DFT results

Compound; Symmetry; System; Method; Remark; Highest phonon wavenumber at q = 0 (without LO–TO splitting) [1/cm]
NbO4W; Cmmm, #65; +4.5% biaxial strain parallel to (001), zero out-of-plane strain; PET-MAD-S 1.6 (machine-learned potential); without LO-TO splitting; 588
ordered In0.5Al0.5P0.5As0.5; R3m, #160; lattice parameters set to InGaPAs values; GFN1-xTB (tight binding); without LO-TO splitting; 355
B6Sb; R-3m, #166; -; MACE-MPA-0 (machine-learned potential); without LO-TO splitting; 869
FLi2; P-3m1, #164; -; PBE; without LO-TO splitting; 515
HfN2W; P-3m1, #164; -; MACE-MPA-0 (machine-learned potential); without LO-TO splitting; 422
CsSbSe2; P2/c, #13; -; PET-MAD-S 1.6 (machine-learned potential); without LO-TO splitting; 225
D022 Al3Ti; -; -; LDA; without LO-TO splitting; 355
Co2Pd2Fe; R3m; -; EAM (force field); without LO-TO splitting; 282